First-principles data

- reaction SiH3CH3* → CH3* + SiH3* on Ni/Si-terminated NiSi(111) precovered with 1.9 Me-amd per nm², 1.54 nm² cell, Me-amd: N,N'-dimethylacetamidinate: rev-vdW-DF2 (remark: this method missed its lab check on clean surfaces' barriers; the barrier may be too high, as the path starts above the reactants' lowest state; the layer rearranges into a higher form than its reference, and a lower one may exist; the search may have missed a lower arrangement of the layer; only an estimate, as no saddle converged) ETS − EIS, with the adsorbed reactant as initial state 1.73 eV, ETS relative to the gas-phase reactant 1.36 eV
- MoO2I2(ads) → MoO2I(ads) + I(ads) on Mo(110) at a CO precoverage of 10.7 nm⁻², supercell area of 1.12 nm²: optB88-vdW//rev-vdW-DF2 (remark: the same calculation in rev-vdW-DF2 missed its lab check on clean surfaces' barriers; the layer rearranges into a higher form than its reference, and a lower one may exist; the barrier may be too high, as the path starts above the reactants' lowest state; the saddle has no imaginary mode on a rigid slab) ETS − EIS, with the adsorbed reactant as initial state 1.24 eV
- reaction CH3* → CH2* + H* on Si-terminated TaSi2(10-12) precovered with 7.9 CH3 per nm², supercell area of 1.53 nm²: rev-vdW-DF2 (remark: this method missed its lab check on clean surfaces' barriers; the surface itself rearranges; the layer rearranges into a higher form than its reference, and a lower one may exist; the layer has a lower arrangement that the search missed) ETS − EIS, with the adsorbed reactant as initial state 0.56 eV
- reaction Ni(dmap)2* → Ni(dmap)* + dmap* on Al/Ni-terminated NiAl(110) precovered with 4.9 C2H5 per nm², 1.64 nm² cell, dmap: 1-dimethylamino-2-propoxide: rev-vdW-DF2 (remark: this method missed its lab check on clean surfaces' barriers; the layer rearranges into a higher form than its reference, and a lower one may exist; the saddle is mainly another motion than the bond's breaking; DFT didn't follow the whole path) ETS − EIS, with the adsorbed reactant as initial state 1.08 eV
- surface reaction HCOOH_ads → HCOO_ads + H_ads on Rh(211) with 5.6 × 10¹⁴ cm⁻² of preadsorbed Cl, supercell area of 1.07 nm²: r2SCAN+rVV10//rev-vdW-DF2 (remark: the same calculation in rev-vdW-DF2 missed its lab check on clean surfaces' barriers; the slab's lower magnetic state isn't used) ETS − EIS, with the adsorbed reactant as initial state 0.53 eV, reverse barrier referenced to the products adsorbed separately 0.87 eV, ETS(covered) − ETS(clean), both relative to the gas phase 0.65 eV
- the reaction Ir(Me-amd)(CO)2* → Ir(CH3NC(CH3)NCH2)(CO)2* + H* on Ir(111) precovered with 15.5 Zn per nm², 1.61 nm² cell, Me-amd: N,N'-dimethylacetamidinate: rev-vdW-DF2 (remark: this method missed its lab check on clean surfaces' barriers) ETS − EIS, with the adsorbed reactant as initial state 1.61 eV, ETS relative to the gas-phase reactant 0.31 eV, ETS(covered) − ETS(clean), both relative to the gas phase 3.22 eV
- reaction RuCp2* → Ru(Cp)* + (Cp)* on Ru(10-15) precovered with 8.9 CO per nm², supercell area of 1.69 nm²: optB88-vdW//rev-vdW-DF2 (remark: the same calculation in rev-vdW-DF2 missed its lab check on clean surfaces' barriers; an adsorbate's ring lies on the surface, and has nearly left its metal; the saddle has no imaginary mode on a rigid slab) ETS − EIS, with the adsorbed reactant as initial state 1.02 eV
- reaction Ru(C6H6)(chd)* → Ru(cyclo[CH2CHCHCHCHCH])(C6H6)* + H* on Al-terminated RuAl(100) precovered with 1.9 CH3CH(CH2)CH3 per nm², 1.61 nm² cell, chd: 1,3-cyclohexadiene: RPBE//rev-vdW-DF2 (remark: the reactant is unbound in this method, so this means little) ETS − EIS, with the adsorbed reactant as initial state 1.26 eV
- the reaction SiH2I2* → SiH2I* + I* on Co/Si-terminated CoSi(100) precovered with 5.1 I per nm², 1.17 nm² cell: r2SCAN+rVV10//rev-vdW-DF2 (remark: the same calculation in rev-vdW-DF2 missed its lab check on clean surfaces' barriers; it may split as it lands; the layer rearranges into a higher form than its reference, and a lower one may exist; the search may have missed a lower arrangement of the layer; only an estimate, as no saddle converged; the slab's lower magnetic state isn't used) ETS − EIS, with the adsorbed reactant as initial state 1.28 eV
- CHOH_ads → CH_ads + OH_ads on ScSi(010) (Sc/Si-term., c < a < b): optB88-vdW//rev-vdW-DF2 (remark: the same calculation in rev-vdW-DF2 missed its lab check) ETS − EIS, with the adsorbed reactant as initial state 0.09 eV
- CH3OH* → CH2OH* + H* on Al/Cu-terminated η2-CuAl(001) (axes b < c < a): optB88-vdW//rev-vdW-DF2 (remark: the same calculation in rev-vdW-DF2 missed its lab check) ETS − EIS, with the adsorbed reactant as initial state 1.54 eV, ETS relative to the gas-phase reactant 0.52 eV
- CHCHCHCHCH* dissociation into CHCHCH* and C2H2* on the Co/Si-terminated CoSi2(110) surface: RPBE//rev-vdW-DF2 ETS − EIS, with the adsorbed reactant as initial state 0.97 eV
- SiCl4* dissociation to SiCl3* and Cl* on N(CH3)2-precovered (3.7 nm⁻²), Si-terminated C54-TiSi2(111), supercell area of 1.36 nm²: RPBE//rev-vdW-DF2 (remark: the barrier may be too high, as the path starts above the reactants' lowest state; the reactant is unbound in this method, so this means little) ETS − EIS, with the adsorbed reactant as initial state 2.13 eV
- CH3N* → CH2N* + H* on D0₂₃-ZrAl3(110), Al-terminated: rev-vdW-DF2 (remark: this method missed its lab check) ETS − EIS, with the adsorbed reactant as initial state 1.04 eV
- reaction Al(iPr-amd)(CH3)* → Al(CH3)* + iPr-amd* on Al/Cu-terminated θ-CuAl2(101), iPr-amd: N,N'-diisopropylacetamidinate: r2SCAN+rVV10//rev-vdW-DF2 (remark: the same calculation in rev-vdW-DF2 missed its lab check; the surface itself rearranges) ETS − EIS, with the adsorbed reactant as initial state 1.50 eV
- the reaction SiH2I2* → SiHI2* + H* on Si-terminated tetragonal MoSi2(112) precovered with 6.5 Br per nm², 1.24 nm² cell: rev-vdW-DF2 (remark: this method missed its lab check on clean surfaces' barriers; the surface itself rearranges; the layer has a lower arrangement that the search missed; the layer rearranges into a higher form than its reference, and a lower one may exist) ETS − EIS, with the adsorbed reactant as initial state 1.56 eV
- reaction SiCl* → Cl* + Si* on Ru/Si-terminated CsCl-type RuSi(110) precovered with 14.4 Si per nm², supercell area of 0.97 nm²: r2SCAN+rVV10//rev-vdW-DF2 (remark: the same calculation in rev-vdW-DF2 missed its lab check on clean surfaces' barriers; the surface itself rearranges; an adsorbed state may be short-lived; the barrier may be too high, as the path starts above the reactants' lowest state; the saddle has no imaginary mode on a rigid slab) ETS − EIS, with the adsorbed reactant as initial state 1.32 eV, reverse barrier referenced to the products adsorbed separately 1.09 eV
- the reaction CH3CHCHC* → CH2CHCHC* + H* on Pt(111): RPBE//rev-vdW-DF2 (remark: the barrier may be too low, as DFT didn't follow the whole path) ETS − EIS, with the adsorbed reactant as initial state 0.73 eV
- dissociation of SiH3CH3* into CH3* and SiH3* on the Si-terminated NiSi2(111) slab precovered by PF3 at 1.7 per nm², supercell area of 1.15 nm²: rev-vdW-DF2 (remark: this method missed its lab check on clean surfaces' barriers) ETS − EIS, with the adsorbed reactant as initial state 1.57 eV, ETS relative to the gas-phase reactant 1.24 eV
- reaction Hf(NH3)(Cp)* → Hf(NH2)(Cp)* + H* on Hf/N-terminated HfN(100): optB88-vdW//rev-vdW-DF2 (remark: the same calculation in rev-vdW-DF2 missed its lab check; the barrier may be too low, as DFT didn't follow the whole path) ETS − EIS, with the adsorbed reactant as initial state 0.29 eV
- C2H6* → 2 CH3* on Si-terminated Mo5Si3(110): optB88-vdW//rev-vdW-DF2 (remark: the same calculation in rev-vdW-DF2 missed its lab check) ETS − EIS, with the adsorbed reactant as initial state 2.58 eV, ETS relative to the gas-phase reactant 2.27 eV